DFT results

| compound | space group | system | functional | remark | (0/+) level relative to the valence band maximum [eV] | pressure coefficient of ε(+1/0) − EV [meV/GPa] | shift per unit pressure of the (+1/0) trap depth measured from the conduction band edge, EC − ET [meV/GPa] |
|---|---|---|---|---|---|---|---|
| HfO2 | Pca21 | N on O's site, in its lowest form at each charge | HSE06 | not checked against measurements | 1.81 | -18 | 27 |